Calculated properties

kaolinite (Al2Si2O5(OH)4) / r2SCAN+rVV10 / lowest optical phonon frequency ω_opt(Γ) 126 1/cm / maximum phonon frequency ω_max at Γ (with NAC) 3838 1/cm
NiAs-type TiS / r2SCAN / lowest optical phonon frequency ω_opt(Γ) 244 1/cm / highest zone-centre vibrational wavenumber excluding the longitudinal-optical (LO) shift 346 1/cm
Sc2GeO2 (I4/mmm, tetragonal) / r2SCAN / lowest optical phonon frequency ω_opt(Γ) 62 1/cm / highest zone-centre vibrational wavenumber excluding the longitudinal-optical (LO) shift 644 1/cm
MgAlO(PO4) (P21/c, monoclinic) / r2SCAN+rVV10 / lowest optical phonon frequency ω_opt(Γ) 82 1/cm / maximum phonon frequency ω_max at Γ (with NAC) 1222 1/cm